Within HSE06 hybrid DFT, Ge_Hf near the a-HfO₂/a-SiO₂ interface (a-HfO₂ side, 0.1 Å from interface 2, site with 7 O nearest neighbors) (remark: one site in one model; this method missed its lab check) is found to have an a_iso (73Ge, atom with the most spin, q = -1) of -946.6 MHz. a Si vacancy close to the SiO₂/strained Si₀.₇₅Ge₀.₂₅(110) interface (in-plane lattice constant of Si) (z = 6.5 Å into Si₀.₇₅Ge₀.₂₅, with z = 0 at interface 2, site surrounded by 2 Ge and 2 Si nearest neighbours) was studied in HSE06 hybrid DFT (remark: one site in one model; the defect moves or rebonds away from this site; this method missed its lab check), where its a_iso (73Ge, atom with the most spin, q = -3) equals -309.9 MHz.